Computed values

Calculations on a neutral N-site vacancy in rhombohedral BInNSb in #160 (supercell of 28 atoms) with GGA-PBEsol yield a mean outward shift of the defect site's first shell of neighbours of -0.729 Å and a largest shift of a host atom of 0.729 Å.

With GGA-PBE, we obtain for Cl on the Br site in cubic Br₃GaLa₃ in #221 (1 out of 12) a density of states within about 0.4 eV of the Fermi level of 0.386 states/eV per atom.

Calculations on monoclinic As₃Ga₃InSb in #8 with GGA-PBEsol yield a shortest distance between two atoms of 2.418 Å.

With r²SCAN+rVV10, we obtain for monoclinic Bi₄S₆Sb₄Se₅Te in #6 (remark: doubtful: it includes the strain energy of another functional's geometry) an energy of mixing from Bi2Sb2S3Te3 and Bi2Sb2S3Se3 in the R3m structure of 6.400 meV/atom.

When bulk BN (cubic (zincblende), F-43m) is measured, the band gap is 6.0 eV (indirect). With HSE06@PBE, we obtain for the (110) facet of c-boron nitride (6.4 Å slab) a calculated band gap of 3.73 eV.

With GGA-PBE, we obtain for cubic MoO₁₂W₃ in #229 (remark: doubtful) a hole mass (harmonic mean over directions) of 1.917 m_e.

Calculations on the (101̄0) facet of hexagonal CuSnTi in #186 (7.7 Å slab) with GGA-PBE yield a mean distance to the nearest neighbour of 2.681 Å, a distance between the film's outermost nuclei of 6.564 Å and a shortest distance between two atoms of 2.561 Å.

With GGA-PBE, we obtain for the (100) facet of orthorhombic Al₂AsGaSb₂ in #44 (10.7 Å slab) an ionization potential of 4.89 eV.

Calculations on the (112̄0) facet of trigonal N₂SiW in #156 (8.7 Å slab) with GGA-PBE yield a surface energy of 1.75 J/m².

In the lab, bulk CdTe (zincblende, F-43m) shows a band gap of 1.56 eV (300 K). Calculations on the (110) facet of CdTe (cadmium telluride) (13.8 Å slab) with r²SCAN yield a calculated band gap of 1.72 eV.

Experimentally, SiO2 (amorphous) has an ionisation energy of 9.4 eV. With GGA-PBEsol, we obtain for the (001) facet of stishovite (silica) (4.0 Å slab) an ionization potential of 7.09 eV.

With LDA, we obtain for the (112̄0) facet of trigonal Al₂NP in #156 (5.2 Å slab) (remark: doubtful: it includes the strain energy of another functional's geometry) a surface energy of 1.00 J/m².

Calculations on a neutral N vacancy (next to 3 Ge and 1 Mg) in MgGeN2 in R3m (28-atom cell) with GGA-PBEsol yield a mean outward shift of the defect site's first shell of neighbours of -0.007 Å and a largest shift of a host atom of 0.057 Å.

With GGA-PBEsol, we obtain for a neutral H interstitial in monoclinic Ga₄InSb₅ in #8 (supercell of 30 atoms) (remark: doubtful) a net spin moment of the cell of 0.373 μB and a largest spin moment on one atom of 0.054 μB.

Calculations on monoclinic Co₂Cu in #12 with GGA-PBE yield a volume of 11.2 Å³ per atom.

With LAK, we obtain for tetragonal Ag₂LaLi in #123 a calculated band gap of 0.00 eV.

Calculations on orthorhombic Ge₂PbSi₂Sn₃ in #42 with r²SCAN+SOC (remark: doubtful: it includes the strain energy of another functional's geometry) yield an energy of mixing from Sn2GeSi and Pb2GeSi in the Pmm2 structure of 10.74 meV/atom.

Calculations on the (010) facet of monoclinic AsIn₆P₃Sb₂ in #8 (13.0 Å slab) with PW91 yield an ionization potential of 4.71 eV.

With r²SCAN, we obtain for a neutral Zr vacancy (site 2 of 2) in HfZr4N5 in C2/m (30-atom cell) a density of states within about 0.4 eV of the Fermi level of 0.264 states/eV per atom.

With HSEsol, we obtain for rhombohedral PbSeSnTe in #160 a calculated smallest direct gap of 0.258 eV.

With vdW-DF2, we obtain for N on the O site (next to 1 Hf and 2 Ir) in monoclinic HfIr₂NbO₈ in #12 (doped with 6.25% nitrogen) a density of states within about 0.4 eV of the Fermi level of 0.258 states/eV per atom.

With SevenNet-0 (machine-learned potential), we obtain for Sn on the Ge site in zinc blende GeSi (1 out of 16) a substitution energy of 0.45 eV.

Calculations on As on the Si site (10-fold site) in rhombohedral CoNiSi₄ in #166 (doped with 25% arsenic) with r²SCAN yield a density of states within about 0.4 eV of the Fermi level of 0.314 states/eV per atom.

Experiment gives Ge (Fd-3m) a longitudinal speed of sound of 5400 m/s, or 5.4 km/s, a transverse speed of sound of 3.1 km/s (293 K) and a Debye temperature of 370 K (diamond, 0 K). Calculations on diamond-cubic Ge in Fd-3m with GGA-PBE (remark: doubtful) yield a longitudinal speed of sound in a polycrystal of 4.698 km/s, a transverse speed of sound in a polycrystal of 2.776 km/s and an elastic Debye temperature of 318.1 K.